DFT results

1. amorphous indium-gallium oxide (1:1 In:Ga), O atom (neighbours Ga at 1.87 Å (which has 4 O), Ga at 1.97 Å (5 O), In at 2.11 Å (3 O); 3.3 Å from the defect) at an O vacancy holding one H (charge 0; as H on metal; the missing O was bonded to 3 Ga; nearest metals Ga at 1.8 Å, In at 2.0 Å, Ga at 2.7 Å, Ga at 3.3 Å and Ga at 3.4 Å): DFT (r2SCAN) (remark: not checked against measurements; a learned potential made the glass; this form is never the stable one in HSE06) ¹⁷O isotropic hfcc -18.7 MHz, smallest-magnitude ¹⁷O A-tensor principal component -6.2 MHz, principal ¹⁷O HFCC (middle in magnitude) -6.9 MHz, ¹⁷O HFC tensor principal value of greatest magnitude -42.9 MHz
2. freestanding HfO2 membrane with (001) faces and 6 cation layers, derived from the polar oIII polymorph (Pca2_1), polar along c, 1×2 in-plane supercell, 2 ion pairs adsorbed (OH⁻ on the positive side, H⁺ on the negative side), 2 substitutional neodymium on hafnium sites and 1 oxygen vacancy per 52 Å² supercell, dopants in the cation plane nearest the positive polar surface: PBEsol on r²SCAN+rVV10 geometries (remark: the same calculation in r2SCAN+rVV10 missed its lab check; the doped film is only metastable with the dopants in the middle) segregation energy from the film's middle (negative if favorable) -0.531 eV per Nd
3. YSi (Cmcm), interstitial O: r²SCAN + defect scattering theory (remark: not checked against measurements) direction-averaged residual resistivity per atomic percent in the dilute limit 33.2 μΩ cm per at.%, residual resistivity increase per at.% of defects along [100], dilute limit 52.8 μΩ cm per at.%, b-axis residual resistivity per atomic percent in the dilute limit 38.1 μΩ cm per at.%, specific residual resistivity along the c axis (dilute limit) 8.73 μΩ cm per at.%
4. CaF2-type nickel disilicide, monocrystalline with (001) top facet, current flow along [110], zero surface specularity: r²SCAN + a Boltzmann size-effect model (remark: not checked against measurements; its bulk resistivity comes from a calculation that missed its lab check) thin-film resistivity at 295 K and 5 nm thickness 21.9 micro-ohm cm, thin-film resistivity at 295 K and 10 nm thickness 17.2 micro-ohm cm, thin-film resistivity at 295 K and 20 nm thickness 14.4 micro-ohm cm